Crystal & Symmetry & Case & Theory & Remark & Result & lab value \\
\hline
SnZnBa$_2$(010) & P2$_1$/m & 9.6 Å thin film & HSE06 & - & electron affinity (EA) 2.3 eV & - \\
Ga$_4$N$_3$P & Pm & C atom occupying a N lattice site (site 3 of 3), 1/12 substitution & HSE06 & doubtful: it includes the strain energy of another functional's geometry & energy of substitution 2.1 eV & - \\
rhombohedral chromium(III) chloride & - & sheet, 1L & r²SCAN+rVV10 & - & electron affinity (EA) 4.9 eV & - \\
AgLa$_5$ & P4/mmm & - & r2SCAN & - & a-axis length 3.823 Å; c 13.83 Å & - \\
MoCs$_2$OCl$_5$(100) & I4mm & 10.7 Å thin film & r²SCAN+D3(BJ) & - & magnetic moment 0.1 μB/atom & - \\
Ti$_5$Sb$_3$(101) & I4/mcm & 9.6 Å thin film & PBEsol & - & E$_{surf}$ 1.1 J m⁻² & - \\
chalcopyrite copper indium diselenide & I$\bar{4}$2d & As atom occupying a Se lattice site, 1/16 substitution & PBEsol & - & energy of substitution 1.0 eV & - \\
AlGa$_2$CuSr(100) & I$\bar{4}$m2 & 8.4 Å thin film & PBEsol & - & N(E) within ~0.2 eV of E$_F$ 0.520 states/eV per atom & - \\
MgCd2Se3 & C2 & - & r2SCAN & - & crystal density 5.416 g/cm^3; mean nearest-neighbour distance 2.640 Å; a-axis length 21.01 Å; lattice constant b 4.164 Å; c 7.258 Å; lattice parameter β (conventional cell) 110.2 ° & - \\
Sr2ZnPAs & Cmc21 & (100) surface, 8.4 Å film & optB88-vdW & doubtful: it includes the strain energy of another functional's geometry & E$_{surf}$ 1.0 J m⁻² & - \\
PdPt$_6$Ir & P4/mmm & neutral Ir monovacancy, supercell size: 32 atoms, reference: pure elements & AM05 & doubtful: it includes the strain energy of another functional's geometry & energy of formation 0.7 eV & - \\
Al$_3$FeZr$_3$Si$_2$ & P31m & neutral Fe on the Zr site, supercell size: 27 atoms, reference: pure elements & PET-OMat-S (machine-learned potential) & - & energy of formation 2.5 eV & - \\
Ir$_8$Hf & I4/mmm & - & r2SCAN & - & a-axis length 8.263 Å; c 3.890 Å; crystal density 21.46 g/cm^3; mean nearest-neighbour distance 2.730 Å; min. internuclear distance 2.716 Å & - \\
L12 TiPt3 & Pm-3m & Zr substituting for Pt, 3.7% Zr & r2SCAN & - & a-axis length 3.936 Å; mean dopant–neighbour distance over the 12 closest atoms 2.826 Å; relative change in mean atomic volume 1.183 % & - \\
VTiCa$_2$O$_6$ & C2/m & neutral Ca monovacancy, supercell size: 40 atoms, reference: pure elements & HSE06 & doubtful: it includes the strain energy of another functional's geometry & energy of formation 6.3 eV & - \\
Ir$_7$Y$_4$Ge$_6$ & Im$\bar{3}$m & - & r2SCAN & - & a-axis length 8.359 Å & a = 8.324 Å (U4Re7Si6 type) \\
ZnMoO$_4$ (zinc molybdate) & - & Li atom occupying a Zn lattice site in a sheet, 1/6 substitution & HSE06 & - & calculated maximum gap around the Fermi energy 3.982 eV; calculated ε(lowest unoccupied) − ε(highest occupied) 0.259 eV; largest local spin magnetic moment μ$_{spin}$ 0.236 μB & - \\
W3Rh5 & Amm2 & - & r2SCAN & - & a-axis length 4.389 Å; lattice constant b 5.468 Å; c 9.565 Å & - \\
AlPt$_7$Ge$_2$(100) & I4/mmm & 7.9 Å thin film & r2SCAN & - & mean nearest-neighbour distance 2.506 Å; slab thickness between the outermost nuclei 6.672 Å; min. internuclear distance 2.434 Å & - \\
Si$_2$Sb$_2$Te$_3$S$_3$ & P1 & - & PBEsol+D3(BJ) & doubtful: it includes the strain energy of another functional's geometry & formation energy per atom -0.3 eV atom⁻¹ & - \\
Na2HgSnSe4 & I-4 & - & TM & - & electron effective mass m* 0.22 m0 & - \\
ordered MoSe$_{1.5}$Te$_{0.5}$ & Pm & sheet, 1L & rVV10 & doubtful & valence band maximum below the vacuum level 5.3 eV & - \\
Pd$_6$NbSb & P4/mmm & - & HSE06 & - & N(E) within ~0.4 eV of E$_F$ 0.415 states/eV per atom & - \\
SnSi2Ge3 & Pmm2 & Ga substituting for Sn (site 2 of 2), 1 in 8 & PET-OMat-S (machine-learned potential) & - & energy of substitution -0.2 eV & - \\
SrRu2GeP & I4mm & - & PBEsol & - & formation energy per atom -0.8 eV atom⁻¹ & - \\
In$_2$IrSr$_2$ & C2/m & - & MACE-MPA-0 (machine-learned potential) & - & atomic volume 29 Å³/atom & - \\
Ta6Nb5 & C2/m & - & r2SCAN & - & a-axis length 13.68 Å; lattice constant b 4.682 Å; c 7.175 Å; crystal density 12.97 g/cm^3; mean nearest-neighbour distance 2.824 Å; lattice parameter β (conventional cell) 120.2 ° & - \\
AgGaTe$_2$ (silver gallium telluride) & R3m & S atom occupying a Te lattice site (next to 1 Ag and 3 Ga), 1/14 substitution & revTPSS & - & N(E) within ~0.4 eV of E$_F$ 0.282 states/eV per atom & - \\
Al$_2$In$_2$As$_3$Sb & P3m1 & S atom occupying a Sb lattice site, 1/4 substitution & LDA & doubtful: it includes the strain energy of another functional's geometry & energy of substitution -0.6 eV & - \\
HgFr$_2$F$_2$Cl$_2$(100) & I4/mmm & 12.4 Å thin film & r2SCAN & - & valence band maximum below the vacuum level 5.6 eV & - \\
Ti$_6$CO$_2$ & Pnnm & neutral C self-interstitial, supercell size: 36 atoms, reference: pure elements & r2SCAN & doubtful: a label or description may not fit the structure that was computed & energy of formation -1.6 eV & - \\
SnCaBa(001) & Pnma & 19.1 Å thin film & PBEsol & - & electron affinity (EA) 2.1 eV & - \\